Calculations on hexagonal LaYRh4In2 in No. 187 with DFT-r2SCAN yield a shortest Rh–In bond length of 2.71 angstrom, a shortest Y–Rh bond length of 2.97 angstrom and a shortest La–Rh bond length of 3.04 angstrom.